{"compound": "RhCl2 adsorbed on the Rh(211) surface precovered with 3.7 × 10^14 P atoms/cm²", "system": "in-plane cell area 1.07 nm²", "method": "rev-vdW-DF2", "remark": "this method missed its lab check on clean surfaces", "formation energy relative to Rh(s), HCl(g) and H2(g) [eV]": -1.69, "E_ads − E_ads(clean surface), positive if weaker [eV]": 0.72}
{"compound": "Ge monovacancy near the interface between HfO2 and Ge(001)", "system": "HfO2 on the upper Ge(001) face, interface 1, 3.2 Å into the Ge, site with 4 Ge bonds, EF = E_VBM(Ge), μ from Ge", "method": "HISS", "remark": "one site in one model; includes a wider rearrangement of the stack; not checked against measurements", "formation energy for a defect charge of 0 [eV]": 1.85}
{"compound": "CH2CH2I adsorbed on the Ru(0001) surface with 2.5 preadsorbed acetylacetonate ligands per nm²", "system": "1.59 nm² cell, acac: acetylacetonate", "method": "RPBE//rev-vdW-DF2", "remark": "the same calculation in rev-vdW-DF2 missed its lab check on clean surfaces; an adsorbed state may be short-lived", "formation energy referenced to gas-phase CH4, HI and H2 [eV]": 2.58}
{"compound": "O_i in amorphous InGaZnO4 generated with a cooling rate of 270 K/ps", "system": "at a site where it rests at charge 0 as a peroxide ion, with O bonded to Zn at 2.01 Å, Zn at 2.05 Å, In at 2.34 Å, and O bonded to Zn at 2.06 Å, Ga at 2.14 Å, Fermi level at the conduction band minimum, against ½O2", "method": "HSE06 (relaxed in HSE06)", "remark": "a learned potential made the glass; not checked against measurements, and a related check on crystals missed; one site in one model", "energy of formation for charge state -2 [eV]": -1.24}
{"compound": "In_P point defect near the Al2O3/In-terminated InP(001) heterointerface", "system": "1.1 Å into the InP from interface 2, the lower cation-terminated (001) face of InP against Al2O3, at a site bonded to 4 In, Fermi level at the VBM of InP, against tetragonal In and black P", "method": "DFT (r2SCAN)", "remark": "one site in one model; not checked against measurements", "formation energy for a defect charge of -1 [eV]": 2.60}
{"compound": "O interstitial near the amorphous Al2O3/bixbyite In2O3(001) interface", "system": "0.0 Å into the amorphous Al2O3 from interface 2, bonded to 1 Al + 1 In + 1 O at charge +2, bonded to 4 In at charge -2, Fermi level at the VBM of bixbyite In2O3, against O2 molecules", "method": "DFT (r2SCAN)", "remark": "one site in one model; not checked against measurements", "formation energy for a defect charge of +1 [eV]": 0.58, "formation energy for a defect charge of 0 [eV]": 1.21}
{"compound": "a Ga vacancy near the interface of SiO2 on the polar faces of GaN", "system": "6.0 Å into the GaN from interface 1, the Ga face, (0001), of GaN against SiO2, at a site bonded to 4 N, Fermi level at the VBM of GaN, against α-Ga", "method": "HISS", "remark": "one site in one model; a hybrid's energy for a metal is a doubtful reference; not checked against measurements", "formation energy for a defect charge of 0 [eV]": 8.13, "formation energy for a defect charge of -1 [eV]": 9.77}
{"compound": "W on Hf's site near the interface of amorphous HfO2 on monolayer WSe2", "system": "2.7 Å into the amorphous HfO2 from interface 1, at a site bonded to 7 O, Fermi level at the VBM of monolayer WSe2, against bcc W and hcp Hf", "method": "HSE06+D3(BJ)", "remark": "one site in one model; includes a wider rearrangement of the stack; not converged with the cell's size; a hybrid's energy for a metal is a doubtful reference; not checked against measurements", "formation energy for a defect charge of -1 [eV]": 8.87}
{"compound": "O atom in an interstitial position near the boundary between monoclinic ZrO2(001) and amorphous SiO2", "system": "3.6 Å into the monoclinic ZrO2 from interface 1, bonded to 1 O + 3 Zr at charge +2, bonded to 3 Zr at charge -2, Fermi level at the VBM of monoclinic ZrO2, against O2 molecules", "method": "hybrid DFT (HSE06)", "remark": "one site in one model; the defect moves or rebonds away from this site; not checked against measurements", "formation energy for a defect charge of 0 [eV]": 1.54}
{"compound": "interstitial hydrogen near the SiO2/Si(001) heterointerface", "system": "0.5 Å into the Si from interface 1, bonded to 1 O at charge +1, bonded to 1 Si at charge -1, Fermi level at the VBM of Si, against H2 molecules", "method": "DFT (r2SCAN)", "remark": "one site in one model; its depth differs with its charge; not checked against measurements", "formation energy for a defect charge of +1 [eV]": 0.92, "formation energy for a defect charge of -1 [eV]": 1.93}
{"compound": "SiH3SiH2 on Si-terminated Mo3Si(110) with 3.0 preadsorbed CO per nm²", "system": "in-plane cell area 1.35 nm²", "method": "r2SCAN+rVV10//rev-vdW-DF2", "remark": "the same calculation in rev-vdW-DF2 missed its lab check on clean surfaces; an adsorbate has partly split", "formation energy with SiH4(g) and H2(g) as reference states [eV]": -2.05, "E_ads − E_ads(clean surface), positive if weaker [eV]": 0.02}
{"compound": "extra H atom at an interstitial site near the amorphous HfO2/amorphous In2O3 interface", "system": "2.1 Å into the amorphous HfO2 from interface 1, bonded to 1 O in charge +1 and to 2 Hf + 1 In in charge -1, EF at the VBM of amorphous In2O3, vs. H2 molecules", "method": "hybrid DFT (HSE06)", "remark": "one site in one model; not checked against measurements", "formation energy for a defect charge of +1 [eV]": -3.40}
{"compound": "adsorbed SiH2Cl on tetragonal MoSi2(112) (Si termination, 8.1 Cl/nm² preadsorbed)", "system": "in-plane cell area 1.24 nm²", "method": "rev-vdW-DF2", "remark": "this method missed its lab check on clean surfaces; the surface itself rearranges; the layer rearranges into a higher form than its reference, and a lower one may exist; the layer has a lower arrangement that the search missed; may include a further rebuilding of the surface", "formation energy referenced to gas-phase SiH4, HCl and H2 [eV]": -0.45}
{"compound": "Al(C2H5)3I on Al/Cu-terminated η2-CuAl(001) (axis setting b < c < a)", "method": "RPBE//rev-vdW-DF2", "remark": "the same calculation in rev-vdW-DF2 missed its lab check", "ΔEf [Al(s), CH4(g), HI(g), H2(g) reference] [eV]": 3.36}
{"compound": "near-interface V_Al, SiO2 on the polar faces of Al0.25Ga0.75N", "system": "1.4 Å into the Al0.25Ga0.75N from interface 2, the N face, (000-1), of Al0.25Ga0.75N against SiO2, at a site bonded to 4 N, Fermi level at the VBM of Al0.25Ga0.75N, against fcc Al", "method": "DFT (r2SCAN)", "remark": "one site in one model; not checked against measurements", "formation energy for a defect charge of -1 [eV]": 10.03, "formation energy for a defect charge of -2 [eV]": 11.65, "formation energy for a defect charge of -3 [eV]": 14.11}
{"compound": "an interstitial O2 molecule in amorphous Ga-Zn oxide (Ga:Zn = 5:1)", "system": "at a site beside a void where it rests at charge 0 as a triplet O2 molecule, with O bonded to no metal, and O bonded to no metal, Fermi level at the conduction band minimum, against O2 gas", "method": "hybrid DFT (HSE06)", "remark": "a learned potential made the glass; not checked against measurements, and a related check on crystals missed; without dispersion; one site in one model", "energy of formation for charge state 0 [eV]": 1.09, "energy of formation for charge state -1 [eV]": 0.19, "energy of formation for charge state -2 [eV]": -0.70}
{"compound": "fluorine interstitial defect in amorphous In-Ga-Zn oxide of metal composition In:Ga:Zn = 1:1:2", "system": "site where it relaxes to a fluoride ion in the -1 charge state, F coordinated to Zn (2.01 Å) and In (2.15 Å), Fermi level at the CBM, relative to ½F2", "method": "DD-PBE0", "remark": "a learned potential made the glass; not checked against measurements; one site in one model; includes a lasting rearrangement of the glass", "energy of formation for charge state -1 [eV]": -4.02}
{"compound": "V_Si near the interface of SiO2 on a strain-relaxed Si0.25Ge0.75(001) substrate", "system": "8.0 Å into Si0.25Ge0.75 from interface 1, site bonded to 3 Ge + 1 Si, EF at the Si0.25Ge0.75 VBM, against Si", "method": "HISS", "remark": "one site in one model; includes a wider rearrangement of the stack; the carrier is trapped on other atoms nearby; not converged with the cell's size; not checked against measurements", "formation energy for a defect charge of +1 [eV]": 3.76}
{"compound": "Co(CH2CHCH)(CO)3 adsorbed on Co/Si-terminated CoSi2(110)", "method": "RPBE//rev-vdW-DF2", "remark": "the same calculation in rev-vdW-DF2 missed its lab check", "ΔEf [Co(s), CH4(g), H2O(g), H2(g) reference] [eV]": 9.45}
{"compound": "cyclo-CCCH2CH2CCCH2CH adsorption structure on Ir(100)", "method": "r2SCAN+rVV10//rev-vdW-DF2", "remark": "the same calculation in rev-vdW-DF2 missed its lab check", "formation energy with CH4(g) and H2(g) as reference states [eV]": 7.09}
{"compound": "atomic O on acac-precovered Mo(110) (1.7 acac/nm²)", "system": "1.75 nm² cell, acac: acetylacetonate", "method": "rev-vdW-DF2", "remark": "this method missed its lab check on clean surfaces; the search may have missed a lower arrangement of the layer", "formation energy with H2O(g) and H2(g) as reference states [eV]": -1.89}
{"compound": "interstitial Si near the interface of HfO2/SiO2 on Si(001)", "system": "2.2 Å into the amorphous SiO2 from interface 2, the first interface of SiO2 with HfO2, bonded to 4 O at charge +2, bonded to 2 O at charge 0, Fermi level at the VBM of Si, against Si", "method": "hybrid DFT (HSE06)", "remark": "one site in one model; its depth differs with its charge; not checked against measurements", "formation energy for a defect charge of +1 [eV]": 1.95}
{"compound": "Sn on Ga's site near the interface of amorphous SiO2 on amorphous InGaZnO4 (model 2)", "system": "4.8 Å into the amorphous InGaZnO4 from interface 1, at a site bonded to 5 O, Fermi level at the VBM of amorphous InGaZnO4, against grey Sn and α-Ga", "method": "DFT (r2SCAN)", "remark": "one site in one model; not checked against measurements", "formation energy for a defect charge of +1 [eV]": -0.47}
{"compound": "SiH3 adsorbed on Ni/Si-terminated NiSi(111) precovered with 1.9 Me-amd per nm²", "system": "1.54 nm² cell, Me-amd: N,N'-dimethylacetamidinate", "method": "rev-vdW-DF2", "remark": "this method missed its lab check on clean surfaces; the layer rearranges into a higher form than its reference, and a lower one may exist; the search may have missed a lower arrangement of the layer", "formation energy with SiH4(g) and H2(g) as reference states [eV]": -0.69}